Simulation summary

## ordered Sn0.25Si0.75O2 (Immm, No. 71), neutral Si vacancy (V(Si)) (site 1 of 2), 48-atom supercell, elemental reference states
AM05 results
remark: doubtful: it includes the strain energy of another functional's geometry
formation enthalpy: 13.07 eV